SCAN+rVV10 predicts that Fe4As3PSe4 (P-1) (P-1 order with 40% unlike pairs) (remark: doubtful: it includes the strain energy of another functional's geometry) has a total energy with respect to the P1 configuration with 50% unlike-atom pairs of -0.748 meV/atom.

MS1 gives ordered NiBr0.5Cl1.5 (P-1) (P-1 order with 43% unlike pairs) (remark: doubtful: it includes the strain energy of another functional's geometry) a total energy with respect to the P1 configuration with 50% unlike-atom pairs of -0.511 meV/atom.

PET-OMAD-S (machine-learned potential) predicts that ZnIn3AsSe4 (P1) (P1 order with 44% unlike pairs) has a total energy with respect to the P1 configuration with 50% unlike-atom pairs of 5.430 meV/atom.

DFT (LDA) predicts that Cu3AgAl3 (R3) (remark: doubtful: it includes the strain energy of another functional's geometry) has a total energy with respect to the P1 configuration with 50% unlike-atom pairs of 11.00 meV/atom.